Computed values

According to r2SCAN+rVV10, Pb₄GeTeS₄ (R3m) has an electron density of states mass of 0.40 m_e, an effective density of conduction states at 300 K of 6.5e+18 per cm³, a distance to the next conduction band of 0.98 eV, a hole mass of 0.19 m_e, a hole density of states mass of 0.39 m_e and an effective density of valence states at 300 K of 6.1e+18 per cm³.
According to r2SCAN+U, MgZn₄Co₆O₁₆ (Cm) has a mean Bader basin volume (Mg) of 4.8 Å³, a mean Bader basin volume (Zn) of 9.6 Å³, a mean Bader basin volume (Co) of 7.0 Å³ and a mean Bader basin volume (O) of 11.2 Å³.
According to r2SCAN, NbVW (P4/nmm) has a states at the Fermi level of 1.07 per eV per atom.
According to r2SCAN, ScPdZn2 (Cmcm) has an interband ε2 (0.5 eV) of 75, an interband ε2 (0.75 eV) of 50, an interband ε2 (1 eV) of 40, an interband ε2 (1.25 eV) of 28, an interband ε2 (1.5 eV) of 20 and an interband ε2 (2 eV) of 17.
At the HSE06 level, Rb₂KU₂O₇ (Cmcm) shows a sizes of the largest moments within atomic spheres (U) of 0.82 μB.
At the r2SCAN+rVV10 level, FrLuHgS3 (Cmcm) shows a volume of 28.0 Å³/atom.
According to HSE06, Sr₃YbMn₂O₈ (Amm2) has a calculated gap of one spin of 4.28 eV.
At the r2SCAN+U level, Sr2LaMoO6 (P21/c) shows an energy above hull of 47 meV/atom and a density of 5.64 g/cm³.